First-principles data

LaMn$_2$Sb$_2$ [P-3m1] | MACE-MPA-0 (machine-learned potential) | shear modulus (Hill average): 12.20 GPa | Young's modulus (Hill average): 33.11 GPa | Poisson's ratio (Hill average): 0.357 | longitudinal speed of sound in a polycrystal: 2.970 km/s | transverse speed of sound in a polycrystal: 1.400 km/s | elastic Debye temperature: 157.8 K